DFT results

Calculations on a neutral Tc atom interacting with a neutral Hf atom in vacuum (lowest electronic state found, relative to the separate atoms) with scalar-relativistic MP2 (remark: not checked against measurements) yield an interaction energy ΔE$_{int}$ at 0.9 Å of 346.0 eV and an interaction energy ΔE$_{int}$ at 1 Å of 202.4 eV.
With scalar-relativistic CCSD(T), we obtain for an isolated pair of neutral Co and Cs atoms (lowest electronic state found, relative to the separate atoms) (remark: not checked against measurements) an interaction energy ΔE$_{int}$ at 0.45 Å of 3042.5 eV, an interaction energy ΔE$_{int}$ at 0.5 Å of 2168.7 eV, an interaction energy ΔE$_{int}$ at 0.6 Å of 1176.0 eV, an interaction energy ΔE$_{int}$ at 0.7 Å of 692.1 eV, an interaction energy ΔE$_{int}$ at 0.8 Å of 419.6 eV and an interaction energy ΔE$_{int}$ at 0.9 Å of 253.0 eV.
With scalar-relativistic CCSD(T), we obtain for an isolated pair of neutral He and Ta atoms (lowest electronic state found, relative to the separate atoms) (remark: not checked against measurements; lacks spin-orbit coupling, which matters here) an interaction energy ΔE$_{int}$ at 0.6 Å of 139.7 eV, an interaction energy ΔE$_{int}$ at 0.7 Å of 83.34 eV, an interaction energy ΔE$_{int}$ at 0.8 Å of 51.90 eV, an interaction energy ΔE$_{int}$ at 0.9 Å of 33.15 eV, an interaction energy ΔE$_{int}$ at 1 Å of 21.21 eV and an interaction energy ΔE$_{int}$ at 1.1 Å of 13.51 eV.
Calculations on a neutral Xe atom interacting with a neutral Ir atom in vacuum (lowest electronic state found, relative to the separate atoms) with scalar-relativistic r²SCAN (remark: not checked against measurements; lacks spin-orbit coupling, which matters here) yield an interaction energy ΔE$_{int}$ at 1.2 Å of 138.8 eV, an interaction energy ΔE$_{int}$ at 1.3 Å of 89.96 eV, an interaction energy ΔE$_{int}$ at 1.4 Å of 58.11 eV, an interaction energy ΔE$_{int}$ at 1.5 Å of 37.53 eV, an interaction energy ΔE$_{int}$ at 1.6 Å of 24.14 eV and an interaction energy ΔE$_{int}$ at 1.8 Å of 9.718 eV.